| crystal | space group | case | functional | remark | result |
|---|---|---|---|---|---|
| Ir8Cu | I4/mmm | (100) surface, 4.0 Å film | r2SCAN meta-GGA | - | electronic DOS in a window of about ±0.2 eV centered on the Fermi energy 1.111 states/eV per atom |
| V2AlC MAX phase | P63/mmc | Ag substituting for Al, 1 in 8 | DFT (PBEsol) | - | ΔE$_{sub}$ 1.2 eV |
| C4 Ru1 Sr3(010) | C2/m | 5.6 Å film | HSE06 hybrid DFT | doubtful: it includes the strain energy of another functional's geometry | γ$_{surf}$ 1.1 J/m2 |
| ZrNb2VN4 | Imm2 | - | r2SCAN meta-GGA | - | V/N 11 Å³/atom |
| BaRuZnP | - | (100) film, about 8 Å thick (on the ordered crystal's own axes), with Ni for the outermost Ru | DFT (PBEsol) | - | work function Φ 2.5 eV |
| C6 Nb2 Si3 W1 | P3m1 | - | optB88-vdW | - | electronic DOS in a window of about ±0.4 eV centered on the Fermi energy 0.294 states/eV per atom |
| VPdS2 | P-6m2 | neutral Pd vacancy, 36-atom cell | PBEsol+DMFT | - | largest screened d-shell local moment in the paramagnetic phase 0.379 μ_B; maximum instantaneous local moment of a d shell 1.824 μ_B |
| Ba2 Ca1 In2 Sb4 | C2/m | - | DFT (PBEsol) | without LO-TO splitting | ω$_{max}$(Γ) 168 1/cm |
| Cu1 Pt2 Zn1(11$\bar{2}$0) | R$\bar{3}$m | 8.3 Å film | r2SCAN+SOC | - | electronic DOS in a window of about ±0.2 eV centered on the Fermi energy 0.521 states/eV per atom |
| Ge1 N1 Sr2 Zn1 | P$\bar{1}$ | neutral germanium-site vacancy, 30-atom cell | vdW-DF-C09 | - | electronic DOS in a window of about ±0.4 eV centered on the Fermi energy 0.230 states/eV per atom |
| CaCu2Al2 | I4/mmm | - | DFT (PBEsol) | doubtful | electronic DOS in a window of about ±0.2 eV centered on the Fermi energy 0.461 states/eV per atom |
| C2 Hf1 Ti1 | R3m | - | DFT (PBEsol) | - | electronic DOS in a window of about ±0.4 eV centered on the Fermi energy 0.162 states/eV per atom |
| Ba1 Cu2 Ni1(11$\bar{2}$0) | R3m | 10.4 Å film | MS0 | - | work function Φ 2.6 eV |
| Nb3 Ni5 Sb5(100) | C2 | 9.2 Å film | r2SCAN meta-GGA | - | mean nearest-neighbor separation 2.453 Å; z$_{max}$ − z$_{min}$ of the slab's atomic positions 8.316 Å; shortest nearest-neighbor distance 2.410 Å |
| Al1 Cr4 Te8 | F$\bar{4}$3m | - | PBEsol+DMFT | - | largest screened d-shell local moment in the paramagnetic phase 3.369 μ_B; maximum instantaneous local moment of a d shell 3.583 μ_B |
| C2 Se1 Sn1 Zr4 | P$\bar{6}$m2 | neutral zirconium-site vacancy (site 2 of 2), 32-atom cell | r2SCAN meta-GGA | doubtful | electronic DOS in a window of about ±0.4 eV centered on the Fermi energy 0.271 states/eV per atom |